Simulation summary

[HSE06-D3(BJ)//r2SCAN+rVV10] non-crystalline Al2O3 with 7.2 surface OH groups per square nanometer, reaction WF6 → WF5* + F* at a full inhibitor layer of bis(dimethylamino)dimethylsilane (bound by SiMe2(NMe2)2 + H* → SiC4H12N* + C2H7N; 1.8 per nm²), 1.11 nm² supercell (remark: not checked against measurements; from a constrained structure, not a true saddle; one patch of a glass that a learned potential made; other bonds change too; the slab has a lower form; the top may be a constrained point on the way into the layer): apparent barrier (transition state vs. separated reactants) = -0.20 eV, change in transition-state energy on inhibition, inhibited minus uninhibited, most favourable site on each surface = 1.30 eV
[optB88-vdW//r2SCAN+rVV10] clean W(110), reaction HfCp(NMe2)3 → Hf(C5H5)(NMe2)2* + NMe2* (HfCp(NMe2)3 = (cyclopentadienyl)tris(dimethylamido)hafnium) at a full inhibitor layer of butylamine (bound by BuNH2 → C4H10N* + ½ H2; 6.1 per nm²), 1.48 nm² supercell (remark: not checked against measurements; a surface atom is drawn up, over an unknown barrier; from a constrained structure, not a true saddle): apparent barrier (transition state vs. separated reactants) = 9.94 eV, ΔE‡ (from the adsorbed state) = 10.75 eV, change in transition-state energy on inhibition, inhibited minus uninhibited, most favourable site on each surface = 12.18 eV